Computed values

According to DFT (PBEsol), Cs3PS3 (space group R3m) has a calculated min. direct gap of 2.486 eV.

At the r2SCAN meta-GGA level, InAgGeO<sub>4</sub> (space group No. 82) shows a minimum optical phonon frequency ω<sub>min</sub> at the Γ point (imaginary modes negative) of 54.54 cm-1.